Calculated properties

With r2SCAN+U shifted to the HSE06 gap, we obtain for KLi2CeCl6 in R3 a direct absorption edge (α = 1 μm⁻¹) of 6.50 eV, a computed absorption onset energy minus bandgap of 1.65 eV, a direct absorption edge (α = 10 μm⁻¹) of 6.77 eV, a coefficient of direct absorption for 589 nm light of 0.00 per μm and a photovoltaic efficiency limit of a 0.5 μm film from direct optical transitions of 0.0 %.

Calculations on CaCdUF₈ in I4̄m2, tetragonal with r2SCAN+U shifted to the HSE06 gap yield a direct absorption edge (α = 1 μm⁻¹) of 5.23 eV, a computed absorption onset energy minus bandgap of 1.79 eV, a direct absorption edge (α = 10 μm⁻¹) of 6.96 eV, a coefficient of direct absorption for 589 nm light of 0.00 per μm and a photovoltaic efficiency limit of a 0.5 μm film from direct optical transitions of 0.1 %.

With r2SCAN+rVV10 shifted to the HSE06 gap, we obtain for Cs₃OsN₃ in P6₃/m, hexagonal a direct absorption edge (α = 1 μm⁻¹) of 3.44 eV, a computed absorption onset energy minus bandgap of 0.22 eV, a direct absorption edge (α = 10 μm⁻¹) of 4.62 eV, a coefficient of direct absorption for 589 nm light of 0.00 per μm and a photovoltaic efficiency limit of a 0.5 μm film from direct optical transitions of 1.3 %.

With r2SCAN+U shifted to the HSE06 gap, we obtain for Li₄MnSbO₆ in C2, monoclinic a direct absorption edge (α = 1 μm⁻¹) of 2.90 eV, a computed absorption onset energy minus bandgap of 0.08 eV, a direct absorption edge (α = 10 μm⁻¹) of 4.68 eV, a coefficient of direct absorption for 589 nm light of 0.00 per μm and a photovoltaic efficiency limit of a 0.5 μm film from direct optical transitions of 2.4 %.

Calculations on HgCoBr₄ in P4̄2c, tetragonal with r2SCAN+U+rVV10 shifted to the HSE06 gap yield a direct absorption edge (α = 1 μm⁻¹) of 2.99 eV, a computed absorption onset energy minus bandgap of 0.15 eV, a direct absorption edge (α = 10 μm⁻¹) of 3.71 eV, a coefficient of direct absorption for 589 nm light of 0.00 per μm and a photovoltaic efficiency limit of a 0.5 μm film from direct optical transitions of 4.7 %.

Calculations on Gd3ReO8 in P21/c with r2SCAN shifted to the HSE06 gap yield a direct absorption edge (α = 1 μm⁻¹) of 3.14 eV, a computed absorption onset energy minus bandgap of 0.11 eV, a direct absorption edge (α = 10 μm⁻¹) of 3.39 eV, a coefficient of direct absorption for 589 nm light of 0.00 per μm and a photovoltaic efficiency limit of a 0.5 μm film from direct optical transitions of 3.1 %.

Calculations on YbBiGeO₅ in Pbca, orthorhombic with r2SCAN shifted to the HSE06 gap yield a direct absorption edge (α = 1 μm⁻¹) of 4.41 eV, a computed absorption onset energy minus bandgap of 0.00 eV, a direct absorption edge (α = 10 μm⁻¹) of 7.63 eV, a coefficient of direct absorption for 589 nm light of 0.00 per μm and a photovoltaic efficiency limit of a 0.5 μm film from direct optical transitions of 0.0 %.

Calculations on SrTmSi4N7 in P63mc with r2SCAN shifted to the HSE06 gap (remark: 4f levels left out) yield a direct absorption edge (α = 1 μm⁻¹) of 4.74 eV, a computed absorption onset energy minus bandgap of 0.44 eV, a direct absorption edge (α = 10 μm⁻¹) of 5.39 eV, a coefficient of direct absorption for 589 nm light of 0.00 per μm and a photovoltaic efficiency limit of a 0.5 μm film from direct optical transitions of 0.0 %.

Calculations on C₆H₁₈SSi₂ in C2/c, monoclinic with r2SCAN+rVV10 shifted to the HSE06 gap yield a direct absorption edge (α = 1 μm⁻¹) of 6.01 eV, a computed absorption onset energy minus bandgap of 0.14 eV, a direct absorption edge (α = 10 μm⁻¹) of 7.29 eV, a coefficient of direct absorption for 589 nm light of 0.00 per μm and a photovoltaic efficiency limit of a 0.5 μm film from direct optical transitions of 0.0 %.

Calculations on K₆CdO₄ in P6₃mc, hexagonal with r2SCAN shifted to the HSE06 gap yield a direct absorption edge (α = 1 μm⁻¹) of 3.05 eV, a computed absorption onset energy minus bandgap of 0.03 eV, a direct absorption edge (α = 10 μm⁻¹) of 3.65 eV, a coefficient of direct absorption for 589 nm light of 0.00 per μm and a photovoltaic efficiency limit of a 0.5 μm film from direct optical transitions of 4.0 %.

With r2SCAN+rVV10 shifted to the HSE06 gap, we obtain for CaIn2SnCl6 in R3 a direct absorption edge (α = 1 μm⁻¹) of 3.75 eV, a computed absorption onset energy minus bandgap of 0.08 eV, a direct absorption edge (α = 10 μm⁻¹) of 4.15 eV, a coefficient of direct absorption for 589 nm light of 0.00 per μm and a photovoltaic efficiency limit of a 0.5 μm film from direct optical transitions of 0.4 %.

Calculations on C₄H₈F₂O₆Pb₂S₂ in C2/c, monoclinic with r2SCAN+rVV10 shifted to the HSE06 gap yield a direct absorption edge (α = 1 μm⁻¹) of 5.92 eV, a computed absorption onset energy minus bandgap of 0.01 eV, a direct absorption edge (α = 10 μm⁻¹) of 5.95 eV, a coefficient of direct absorption for 589 nm light of 0.00 per μm and a photovoltaic efficiency limit of a 0.5 μm film from direct optical transitions of 0.0 %.

With r2SCAN shifted to the HSE06 gap, we obtain for Zn₂VIO₇ in Pc, monoclinic a direct absorption edge (α = 1 μm⁻¹) of 4.26 eV, a computed absorption onset energy minus bandgap of 0.02 eV, a direct absorption edge (α = 10 μm⁻¹) of 4.62 eV, a coefficient of direct absorption for 589 nm light of 0.00 per μm and a photovoltaic efficiency limit of a 0.5 μm film from direct optical transitions of 0.0 %.

Calculations on ZrSn2Cl8 in C2/m with r2SCAN+rVV10 shifted to the HSE06 gap yield a direct absorption edge (α = 1 μm⁻¹) of 3.42 eV, a computed absorption onset energy minus bandgap of 0.16 eV, a direct absorption edge (α = 10 μm⁻¹) of 3.45 eV, a coefficient of direct absorption for 589 nm light of 0.00 per μm and a photovoltaic efficiency limit of a 0.5 μm film from direct optical transitions of 1.5 %.

Calculations on Ag₂AlF₅ in Cmcm, orthorhombic with r2SCAN shifted to the HSE06 gap yield a direct absorption edge (α = 1 μm⁻¹) of 4.07 eV, a computed absorption onset energy minus bandgap of 0.67 eV, a direct absorption edge (α = 10 μm⁻¹) of 6.45 eV, a coefficient of direct absorption for 589 nm light of 0.00 per μm and a photovoltaic efficiency limit of a 0.5 μm film from direct optical transitions of 0.1 %.

With r2SCAN shifted to the HSE06 gap, we obtain for Na3BiSc2Se6 in C2/m a direct absorption edge (α = 1 μm⁻¹) of 3.17 eV, a computed absorption onset energy minus bandgap of 0.37 eV, a direct absorption edge (α = 10 μm⁻¹) of 3.25 eV, a coefficient of direct absorption for 589 nm light of 0.00 per μm and a photovoltaic efficiency limit of a 0.5 μm film from direct optical transitions of 2.6 %.

With r2SCAN+rVV10 shifted to the HSE06 gap, we obtain for TbDyNBrCl₂ in C2/m, monoclinic (remark: 4f levels left out) a direct absorption edge (α = 1 μm⁻¹) of 3.60 eV, a computed absorption onset energy minus bandgap of 0.79 eV, a direct absorption edge (α = 10 μm⁻¹) of 4.40 eV, a coefficient of direct absorption for 589 nm light of 0.00 per μm and a photovoltaic efficiency limit of a 0.5 μm film from direct optical transitions of 0.6 %.

With r2SCAN shifted to the HSE06 gap, we obtain for PbMg(CO3)2 in R-3 a direct absorption edge (α = 1 μm⁻¹) of 5.95 eV, a computed absorption onset energy minus bandgap of 0.17 eV, a direct absorption edge (α = 10 μm⁻¹) of 5.97 eV, a coefficient of direct absorption for 589 nm light of 0.00 per μm and a photovoltaic efficiency limit of a 0.5 μm film from direct optical transitions of 0.0 %.

Calculations on FrVI₃ in P6₃/mmc, hexagonal with r2SCAN+U+rVV10 shifted to the HSE06 gap yield a direct absorption edge (α = 1 μm⁻¹) of 3.89 eV, a computed absorption onset energy minus bandgap of 0.20 eV, a direct absorption edge (α = 10 μm⁻¹) of 4.74 eV, a coefficient of direct absorption for 589 nm light of 0.00 per μm and a photovoltaic efficiency limit of a 0.5 μm film from direct optical transitions of 0.1 %.

With r2SCAN shifted to the HSE06 gap, we obtain for Ca₂PtO₄ in Cmmm, orthorhombic a direct absorption edge (α = 1 μm⁻¹) of 4.10 eV, a computed absorption onset energy minus bandgap of 1.00 eV, a direct absorption edge (α = 10 μm⁻¹) of 5.15 eV, a coefficient of direct absorption for 589 nm light of 0.00 per μm and a photovoltaic efficiency limit of a 0.5 μm film from direct optical transitions of 0.6 %.

Calculations on C₄H₆O₂N₂ in Pc, monoclinic with r2SCAN+rVV10 shifted to the HSE06 gap yield a direct absorption edge (α = 1 μm⁻¹) of 6.81 eV, a computed absorption onset energy minus bandgap of 0.33 eV, a direct absorption edge (α = 10 μm⁻¹) of 6.89 eV, a coefficient of direct absorption for 589 nm light of 0.00 per μm and a photovoltaic efficiency limit of a 0.5 μm film from direct optical transitions of 0.0 %.

With r2SCAN+rVV10 shifted to the HSE06 gap, we obtain for LiB₂N₂H₁₁ in P2₁/c, monoclinic a direct absorption edge (α = 1 μm⁻¹) of 6.48 eV, a computed absorption onset energy minus bandgap of 0.12 eV, a direct absorption edge (α = 10 μm⁻¹) of 7.98 eV, a coefficient of direct absorption for 589 nm light of 0.00 per μm and a photovoltaic efficiency limit of a 0.5 μm film from direct optical transitions of 0.0 %.

Calculations on Na₄CdH₆ in Cc, monoclinic with r2SCAN shifted to the HSE06 gap yield a direct absorption edge (α = 1 μm⁻¹) of 5.34 eV, a computed absorption onset energy minus bandgap of 0.20 eV, a direct absorption edge (α = 10 μm⁻¹) of 5.50 eV, a coefficient of direct absorption for 589 nm light of 0.00 per μm and a photovoltaic efficiency limit of a 0.5 μm film from direct optical transitions of 0.0 %.

Calculations on Sr₄Bi₃F₁₇ in P1, triclinic with r2SCAN shifted to the HSE06 gap yield a direct absorption edge (α = 1 μm⁻¹) of 6.43 eV, a computed absorption onset energy minus bandgap of 0.04 eV, a direct absorption edge (α = 10 μm⁻¹) of 6.71 eV, a coefficient of direct absorption for 589 nm light of 0.00 per μm and a photovoltaic efficiency limit of a 0.5 μm film from direct optical transitions of 0.0 %.

Calculations on CsCaPS4 in P21/m with r2SCAN+rVV10 shifted to the HSE06 gap yield a direct absorption edge (α = 1 μm⁻¹) of 4.19 eV, a computed absorption onset energy minus bandgap of 0.40 eV, a direct absorption edge (α = 10 μm⁻¹) of 4.61 eV, a coefficient of direct absorption for 589 nm light of 0.00 per μm and a photovoltaic efficiency limit of a 0.5 μm film from direct optical transitions of 0.0 %.

With r2SCAN+rVV10 shifted to the HSE06 gap, we obtain for C₂H₅Cu₂N₅O₅S in P2₁/c, monoclinic a direct absorption edge (α = 1 μm⁻¹) of 3.27 eV, a computed absorption onset energy minus bandgap of 0.02 eV, a direct absorption edge (α = 10 μm⁻¹) of 3.46 eV, a coefficient of direct absorption for 589 nm light of 0.00 per μm and a photovoltaic efficiency limit of a 0.5 μm film from direct optical transitions of 2.4 %.

With r2SCAN shifted to the HSE06 gap, we obtain for Na₂CdHfO₄ in P2/m, monoclinic a direct absorption edge (α = 1 μm⁻¹) of 4.60 eV, a computed absorption onset energy minus bandgap of 0.74 eV, a direct absorption edge (α = 10 μm⁻¹) of 5.27 eV, a coefficient of direct absorption for 589 nm light of 0.00 per μm and a photovoltaic efficiency limit of a 0.5 μm film from direct optical transitions of 0.0 %.

With r2SCAN+rVV10 shifted to the HSE06 gap, we obtain for LiAlBr₄ in I4̄, tetragonal a direct absorption edge (α = 1 μm⁻¹) of 5.89 eV, a computed absorption onset energy minus bandgap of 0.17 eV, a direct absorption edge (α = 10 μm⁻¹) of 6.46 eV, a coefficient of direct absorption for 589 nm light of 0.00 per μm and a photovoltaic efficiency limit of a 0.5 μm film from direct optical transitions of 0.0 %.

Calculations on vaterite-type YBO3 in C2/c with r2SCAN shifted to the HSE06 gap yield a direct absorption edge (α = 1 μm⁻¹) of 7.35 eV, a computed absorption onset energy minus bandgap of 0.17 eV, a direct absorption edge (α = 10 μm⁻¹) of 7.69 eV, a coefficient of direct absorption for 589 nm light of 0.00 per μm and a photovoltaic efficiency limit of a 0.5 μm film from direct optical transitions of 0.0 %.

Calculations on YScH2Br4 in P-6m2 with r2SCAN+rVV10 shifted to the HSE06 gap yield a direct absorption edge (α = 1 μm⁻¹) of 3.76 eV, a computed absorption onset energy minus bandgap of 0.00 eV, a direct absorption edge (α = 10 μm⁻¹) of 3.78 eV, a coefficient of direct absorption for 589 nm light of 0.00 per μm and a photovoltaic efficiency limit of a 0.5 μm film from direct optical transitions of 0.4 %.

With r2SCAN+U shifted to the HSE06 gap, we obtain for La2CrO5 in Pnma a direct absorption edge (α = 1 μm⁻¹) of 3.26 eV, a computed absorption onset energy minus bandgap of 0.08 eV, a direct absorption edge (α = 10 μm⁻¹) of 4.25 eV, a coefficient of direct absorption for 589 nm light of 0.00 per μm and a photovoltaic efficiency limit of a 0.5 μm film from direct optical transitions of 1.7 %.

With r2SCAN shifted to the HSE06 gap, we obtain for Bi₆WO₁₂ in R3̄, rhombohedral a direct absorption edge (α = 1 μm⁻¹) of 3.72 eV, a computed absorption onset energy minus bandgap of 0.31 eV, a direct absorption edge (α = 10 μm⁻¹) of 3.91 eV, a coefficient of direct absorption for 589 nm light of 0.00 per μm and a photovoltaic efficiency limit of a 0.5 μm film from direct optical transitions of 0.5 %.